First-principles data

According to DFT (r2SCAN), arsenic-site phosphorus in YZrAs in No. 129 (1 in every 8 substituted) has a unit-cell parameter a of 4.114 angstrom, a lattice parameter c of 7.884 angstrom, a ⟨d⟩ from the doped site to its 9 NNs of 2.929 angstrom and a lattice volume change on a per-atom basis of -0.689 %.